Calculated properties

CrHfCN (Fdd2) by r2SCAN+rVV10 → density of states within about 0.4 eV of the Fermi energy 0.187 states/eV per atom, spin polarisation in the vicinity of the Fermi level 40.44 %, largest on-site spin moment 2.482 μ_B